DFT results

formula & symmetry & functional & remark & square of the intraband plasma energy along the a axis [eV²] & (ħω_p,c)² [eV²] \\
\hline
SrPd5 & P6/mmm & PBEsol & not checked against measurements & 18.9 & 29.6 \\
D8m Mo$_5$Si$_3$ & - & r2SCAN + SOC & not checked against measurements & 12.1 & 10.1 \\